| Crystal | Space group | System | Functional | DOS(E_F) [states/eV per atom] | Strain energy [meV atom⁻¹] | Average in-plane stress (σ_xx + σ_yy)/2 (tensile > 0) [GPa] |
|---|---|---|---|---|---|---|
| PtNiSi₂ | No. 26 | under biaxial strain of -2.25% in the (001) plane, other dimensions fixed | GGA-PBE | 0.224 | 18.16 | -9.944 |